Calculated properties

| Formula | Symmetry | System | Method | Remark | Result |
|---|---|---|---|---|---|
| surface-fluorinated monoclinic HfO2(001) bearing 7.6 bridging fluorine atoms per square nanometer | - | surface O atom (bonded to 2 Hf, and to B of the adsorbate; 0.2 Å below the adsorbate-free surface's top heavy atom) beside intact adsorbed BF3, adsorbed at a surface density of 0.95 × 10¹⁴ per cm² | r2SCAN+rVV10 | one of several forms of this termination; the surface is metastable, as it has a lower form | d_min(O–Hf) 2.03 Å; distance from O to its farthest bonded Hf neighbor 2.14 Å; r(O_surf–B_ads) 1.47 Å |
| a 5-atom In cluster on bare Ge(100), with buckled dimers (p(2×2)) | - | lowest form found, unreacted with the surface | rev-vdW-DF2 | the same calculation in r2SCAN+rVV10 missed its lab check; may include a change of the surface itself; a cluster changed between flat and heaped in this method; the flat form isn't level | ΔE for detaching one adatom to infinite separation on the surface 0.17 eV |
| non-crystalline In-Zn oxide of metal composition In:Zn = 5:1 | - | O atom (bonded to 3 In and 1 Zn; 3.08 Å from the defect) at an O vacancy holding two H (charge 0; as two H on metals; the missing O was bonded to 3 In; nearest metals In at 1.8 Å, In at 2.2 Å, In at 2.3 Å, In at 3.1 Å and In at 3.3 Å) | HSE06 on r2SCAN geometries | such values missed their lab check; a learned potential made the glass; includes a lasting rearrangement of the glass | ¹⁷O quadrupole coupling constant (C_Q) 1.44 MHz |
| single gold adatom at a close-packed step of Ir(100) | - | - | transition-state theory on r2SCAN+rVV10 | this method missed its lab check on barriers | step-down hop rate per path at 25 °C 1.1 s⁻¹; step-down hop rate per path at 100 °C 320 s⁻¹; step-down hop rate per path at 250 °C 210000 s⁻¹; step-down hop rate per path at 400 °C 7.5e+06 s⁻¹ |
| gas-phase abstraction by CH3 from the ruthenium complex Ru(cymene)(chd), yielding Ru(cyclo[C(CH(CH3)2)CHCHC(CH2)CHCH])(chd) and CH4 | - | chd: 1,3-cyclohexadiene, cymene: p-cymene | r2SCAN-D4//ωB97X-D3(BJ) | the same calculation in ωB97M-V missed its lab check on activation energies | Δ‡H at 298 K (doublet PES, referenced to separated reactants) 27.1 kJ/mol |
| dissociation of adsorbed CH3OH into adsorbed CH2OH and H on F-precovered Mo(321) (10.8 F atoms per nm²) | - | 1.11 nm² surface supercell | harmonic transition-state theory on optB88-vdW//rev-vdW-DF2 | the same calculation in rev-vdW-DF2 missed its lab check on clean surfaces' barriers | 200 °C forward rate constant, log10(k/s⁻¹) 1.7; 300 °C forward rate constant, log10(k/s⁻¹) 3.6; 400 °C forward rate constant, log10(k/s⁻¹) 5.0; log10 of the reverse rate constant in s⁻¹ at 300 °C, per site at unit coverages 8.8; base-10 logarithm of the reaction probability per incident gas molecule at 300 °C, if not blocked by the layer -8.0 |
| reaction Cu(CF2C(O)CHC(CF3)O)(cod)* → Cu(cod)* + CF2C(O)CHC(CF3)O* on Al/Cu-terminated η2-CuAl(001) (axes b < c < a) | - | cod: 1,5-cyclooctadiene | harmonic transition-state theory on optB88-vdW//rev-vdW-DF2 | the same calculation in rev-vdW-DF2 missed its lab check on barriers | 200 °C forward rate constant, log10(k/s⁻¹) 9.9; 300 °C forward rate constant, log10(k/s⁻¹) 10.7; 400 °C forward rate constant, log10(k/s⁻¹) 11.2; log10 of the reverse rate constant in s⁻¹ at 300 °C, per site at unit coverages 5.5 |
| zircon (ZrSiO4) | - | aluminum–nitrogen complex (AlSi–NO), charge +3, spin 1/2, about C1 symmetry, nucleus: Si with 4 O at 1.62 to 1.64 Å, 3.04 Å from the atom with the most spin | HSE06 | - | Voronoi spin population of the atom 0.001 electrons |
| bare (0001)-oriented Ru | - | gain peak (mostly the C-O stretch of O bonded to C and Ru; the higher in wavenumber of 2 such) in the infrared difference spectrum (after less before, reacting groups only, field normal to the surface, 20 cm-1 line width) of the step W(CO)6 → W(CO)5* + CO*, 1.0 nm² supercell | r2SCAN+rVV10 | not checked against measurements; the product may have lower forms | per-cell gain in infrared absorption intensity, given as that of one equally tall line 1.6 km/mol |
| rutile SnO2, clean (110) surface | - | ordered monolayer of the carboxylic acid C9H18O2 (R-COOH → RCOO* + H*, R = octyl, H* on a surface anion), areal density 2.33 nm⁻², 1-molecule supercell | r2SCAN+rVV10 on rev-vdW-DF2 geometries | this kind of calculation missed its lab check; sensitive to the slab's thickness; such changes were mostly too negative | WF shift vs. uncoated substrate (flat-band vacuum-level step) -2.02 eV |
| amorphous multicomponent oxide with In, Ga and Zn cations in a mole ratio of 5:1:6 | - | O atom (bonded to 2 In and 2 Zn; 3.42 Å from the defect) at an O vacancy with one H 2.5 Å away (charge -1; as H on metal; the missing O was bonded to 2 In and 2 Zn; the metals nearest to the vacant site are In at 1.6 Å, In at 1.9 Å, In at 2.5 Å, Zn at 2.5 Å and Zn at 2.8 Å) | LAK on r2SCAN geometries | such values missed their lab check; a learned potential made the glass; it may ionize in a larger cell; metals trap two of the electrons, and in HSE06 such forms are almost never as stable as charge +1; includes a lasting rearrangement of the glass | ¹⁷O quadrupole coupling constant (C_Q) 3.58 MHz |
| Ta(NtBu)(NEt2)3 adsorbed on Si0.5Ge0.5(100)-(2×1), with one Cl on each dimer atom | - | molecular adsorbate, areal density 0.41 nm⁻² | r2SCAN+rVV10 | the gap nearly closes, so it's sensitive to the cell and method; one random arrangement of the alloy | closest nonbonded contact between adsorbate H and surface Cl 2.79 Å |
| pristine α-Al2O3(0001) | - | ordered monolayer of the phosphonic acid C6H2F5O3P (R-PO(OH)2 → RPO3H* + H*, R = pentafluorophenyl, H* on a surface anion), areal density 2.04 nm⁻², 2-molecule supercell | r2SCAN+rVV10 on rev-vdW-DF2 geometries | this kind of calculation missed its lab check; such changes were mostly too negative; protons moved, so the layer isn't quite the equation's product; includes a rearrangement of the surface | WF shift vs. uncoated substrate (flat-band vacuum-level step) 1.12 eV |
| amorphous InGaZnO4 (cooled at 3 K/ps) | - | O atom (bonded to 3 Ga; 3.31 Å from the defect) at an O vacancy (charge +2; the missing O was bonded to 1 In and 1 Ga; nearest metals In at 2.3 Å, Zn at 2.9 Å, Ga at 3.1 Å, In at 3.2 Å and In at 3.3 Å) | LAK on r2SCAN geometries | such values missed their lab check; a learned potential made the glass; includes a lasting rearrangement of the glass | ¹⁷O quadrupole coupling constant (C_Q) 4.09 MHz |
| tungsten | Im-3m, cubic | ledge along [010] on the (100)-oriented surface, vicinal model: unreconstructed (301), single-height steps, terrace width = 4.7 Å | LDA on rescaled PBEsol geometries | the same calculation in r2SCAN+rVV10 missed its lab check; not converged with the slab's thickness or the k-mesh | step energy per repeat unit along the edge -5 meV; formation energy per unit length of step edge -1.6 meV/Å |
| diplatinum silicide | I4/mmm, tetragonal | unsupported 1.89-nm-thick nanosheet with (001) faces, made, 13 atomic planes thick, silicon outermost on each side | r2SCAN | not checked against measurements | energy ΔE above the bulk crystal at T = 0 K with diamond-phase Si as the reservoir for atoms in excess of stoichiometry 0.113 eV/atom; excess energy per unit nominal surface area at 0 K with diamond-structure silicon as the reference for surplus atoms 1.10 J m⁻² |
| the aqueous equilibrium [TiO(OH)4]²⁻ + C6H5NO2 ⇌ [TiO(C6H4NO2)(OH)3]²⁻ + H2O | - | ligand, in any protonation state: picolinate | LC-ωPBE-D3(BJ)/SMD//B3LYP-D4 with no outer waters | not checked against measurements, and ωB97M-V/SMD's mean absolute error on binding constants is 9.3 log units | decimal logarithm of the equilibrium constant K at 25 °C 8.7 |
| β-gallium oxide | - | iron–zinc complex (FeGa–ZnGa), charge +2, spin 3, on the Ga site with 4 O at a mean 1.84 Å and the Ga site with 6 O at a mean 2.00 Å, about C1 symmetry, nucleus: Fe with 6 O at 1.78 to 2.16 Å, part of the defect and with the most spin | HSE06 | the ground state is unsure | Voronoi spin population of the atom 3.609 electrons; s contribution to the site's PAW-sphere spin magnetisation 0.017 electrons; p-projected spin magnetization within the atom's PAW sphere 0.025 electrons; d-orbital spin population in the atom's PAW sphere 3.540 electrons |
| α-cristobalite SiO2(101) surface with 4.9 single silanol groups per nm² | - | band of the Si-O stretch of O bonded to Hf and Si (mixed with the Hf-O stretch of O bonded to Hf and Si; one mode per cell) at the reacting site before the step O-HfBr3* + NH3 → O-HfBr2(NH2)* + HBr (earlier: HfBr4 binds at O-H and loses Br as HBr), 1.6 nm² supercell | PBEsol | - | average bond length for the stretching mode 1.630 Å |
| a shorted capacitor of wurtzite AlN (0001) between Ti-ended TiN(111) electrodes | - | 8 cation planes thick, rock-salt TiN strained to fit the film, abrupt single-domain model, with 1/3 N added for each outermost cation at its top interface, polarized toward the top interface | PBEsol on r2SCAN+rVV10 geometries | not checked against measurements; includes any change in the interface's reconstruction | nitridation energy of the stoichiometric interface (relative to N2 at 0 K, uncorrected) -1.87 eV per N added |
| Al8SbAs7 | F-43m | interstitial Ni, an ordered alloy, with the pure elements as reservoirs | HSE06 | a lower state may be missing; a hybrid suits this metal reservoir poorly; not checked against measurements | defect formation energy E^f for a mid-gap Fermi level 0.96 eV; most stable charge state with the Fermi level at midgap 0.00 e; formation energy at the VBM for charge state +1 0.24 eV; formation energy at the VBM for charge state 0 0.96 eV |
| m-zirconia | - | aluminum–chlorine complex (AlZr–ClO), charge +1, spin 1/2, on the O site with 3 Zr at a mean 2.09 Å, about C1 symmetry, nucleus: O with 3 Zr at 2.06 to 2.17 Å, 2.65 Å from the atom with the most spin | r2SCAN on HSE06 geometries | this charge is never the stable one | Voronoi spin population of the atom 0.085 electrons |
| argutite (germanium dioxide) | - | technetium-for-germanium substitution (TcGe), charge +1, spin 1, about C2h symmetry, nucleus: Tc with 6 O at 1.91 to 1.94 Å, part of the defect and with the most spin | DD-PBE0 on HSE06 geometries | transition-metal guests' couplings missed their lab check; the ground state is unsure; the orbital term is left out, and may be large | isotropic ⁹⁹Tc hyperfine coupling a -307 MHz; ⁹⁹Tc dipolar hyperfine constant b (A∥ = a + 2b) 59.7 MHz |
| MgO | Fm-3m | Ti on Mg's site next to interstitial H, charge -1, C3v symmetry, atom: the defect's H, with 1 Ti, 3 Mg and 4 O as neighbours | r2SCAN | - | largest principal self-force constant with all other atoms frozen 14.2 eV/Å²; self-force constant along the middle principal axis with the rest of the lattice frozen 9.45 eV/Å²; minimum principal value of the onsite force-constant tensor Φ_ii (all other atoms clamped) 9.44 eV/Å²; H − D isotopic difference in harmonic zero-point vibrational energy (ZPVE) 92 meV |